Calculated properties

TbFe4C [P6/mmm] by DFT-r2SCAN -> ΔH_f -0.07 eV/atom